Calculated properties

Compound & Symmetry & Case & Functional & Remark & Mean outward NN displacement Δr around the defect [angstrom] & Greatest distance moved by any host atom [angstrom] \\
\hline
Ti2Si & P31m & neutral Si vacancy (site 2 of 2), 27-atom cell & r2SCAN meta-GGA & - & -0.001 & 0.223 \\
Be2H3BO5 & P1, triclinic & V_H^{×} (site 1 of 3), 33-atom host supercell & r²SCAN+D3(BJ) & - & -0.033 & 0.276 \\
Sr2Rh4ZnSn3 & P-4m2, tetragonal & V_Sn^{×} (4-fold site), 30-atom host supercell & r2SCAN meta-GGA & - & -0.169 & 0.172 \\
SiGe5N8 & Pm, monoclinic & Si_Ge^{×} (site 5 of 5), 28-atom host supercell & r2SCAN meta-GGA & - & -0.082 & 0.088 \\
CdZn3S3Se & Pmm2, orthorhombic & V_Zn^{×} (site 3 of 3), 32-atom host supercell & r2SCAN meta-GGA & - & 0.013 & 0.071 \\
Sr3NbTi2O9 & Cmmm, orthorhombic & V_O^{×} (site 4 of 4), 30-atom host supercell & r2SCAN meta-GGA & - & -0.100 & 0.137 \\
MnCoAl12 & Amm2 & neutral Al vacancy (next to 10 Al and 1 Mn), 42-atom cell & r2SCAN meta-GGA & - & -0.095 & 0.329 \\
Ti3VSi2Ge2 & Pmmm, orthorhombic & v_Si^{×}, 32-atom host supercell & r2SCAN meta-GGA & - & -0.037 & 0.175 \\
In12SnBi3 & P4/mmm & neutral In-on-Bi antisite (site 2 of 2), 32-atom cell & GGA-PBEsol & - & -0.033 & 0.078 \\
Cd3Zn4S7 & Cm, monoclinic & V_Zn^{×} (site 2 of 4), 28-atom host supercell & r2SCAN meta-GGA & - & 0.011 & 0.083 \\
Mg2RuPt9 & P4/mmm & neutral Mg vacancy, 24-atom cell & r2SCAN meta-GGA & - & -0.038 & 0.073 \\
MnRh2Ga4 & P4/mmm, tetragonal & Ga_Rh^{×} (site 1 of 2), 28-atom host supercell & r2SCAN meta-GGA & - & 0.056 & 0.102 \\
In4As3Sb & I-42m, tetragonal & V_Sb^{×}, 32-atom host supercell & r2SCAN meta-GGA & - & -0.272 & 0.281 \\
Hg3Zn2Se5 & Cm, monoclinic & V_Zn^{×} (site 2 of 2), 30-atom host supercell & r2SCAN meta-GGA & - & -0.103 & 0.226 \\
Cd6S2SeTe3 & P3m1, trigonal & Se_Te^{×} (site 2 of 3), 36-atom host supercell & r2SCAN meta-GGA & - & -0.138 & 0.140 \\
HfZrCr4 & F-43m & neutral Cr-on-Hf antisite, 24-atom cell & r2SCAN meta-GGA & - & -0.014 & 0.043 \\
ZrTa2Pt2Se10 & P-3m1 & neutral Se vacancy (site 5 of 5), 45-atom cell & r²SCAN+D3(BJ) & - & -0.032 & 0.083 \\
RbAlSbH & R3m, rhombohedral & V_Sb^{×}, 32-atom host supercell & r2SCAN meta-GGA & - & -0.127 & 0.145 \\
Zr5Zn2Sn & Fmmm, orthorhombic & V_Zn^{×} (site 1 of 2), 32-atom host supercell & GGA-PBEsol & - & 0.015 & 0.293 \\
SmCoSi$_3$ & Fmm2, orthorhombic & neutral cobalt-on-samarium antisite, 30 atoms per supercell & GGA-PBEsol & - & -0.015 & 0.185 \\
SrRuTeO6 & P312, trigonal & V_O^{×}, 27-atom host supercell & HSE06 hybrid DFT & - & -0.054 & 0.213 \\
Ni5O8 & C2/m, monoclinic & V_Ni^{×} (site 3 of 3), 26-atom host supercell & r2SCAN meta-GGA & not the ground state & 0.045 & 0.146 \\
CaH2F4 & Fddd, orthorhombic & V_F^{×}, 28-atom host supercell & HSE06 hybrid DFT & - & -0.605 & 0.617 \\
BaMnFeAs2 & I-4m2, tetragonal & V_Fe^{×}, 25-atom host supercell & r2SCAN meta-GGA & - & 0.034 & 0.106 \\
Ga2Al2AsSb3 & Pmm2, orthorhombic & Sb_As^{×}, 32-atom host supercell & r2SCAN meta-GGA & - & 0.143 & 0.157 \\
ScRh4Ga3 & Pmmm, orthorhombic & V_Rh^{×} (next to 6 Ga, 6 Rh and 2 Sc), 32-atom host supercell & r2SCAN meta-GGA & - & -0.029 & 0.122 \\
GeSiO4 & P222_1, orthorhombic & V_O^{×} (next to 2 Si), 24-atom host supercell & HSE06 hybrid DFT & - & -0.235 & 0.544 \\
Ti6TaAlC4 & P-6m2, hexagonal & V_Ti^{×} (site 1 of 3), 48-atom host supercell & r2SCAN meta-GGA & - & 0.049 & 0.068 \\
Ba2Pt4NiGe3 & P-4m2, tetragonal & Ni_Ge^{×} (4-fold site), 30-atom host supercell & r2SCAN meta-GGA & - & 0.079 & 0.237 \\
ZrMoN2 & R-3, rhombohedral & V_Mo^{×} (site 1 of 2), 48-atom host supercell & GGA-PBEsol & - & 0.086 & 0.151 \\
InAl7PAs7 & Cm, monoclinic & V_As^{×} (site 4 of 5), 32-atom host supercell & r2SCAN meta-GGA & - & -0.132 & 0.474 \\
In7AlAs5Sb3 & Pm, monoclinic & In_As^{×} (site 3 of 5), 32-atom host supercell & r2SCAN meta-GGA & - & 0.119 & 0.156 \\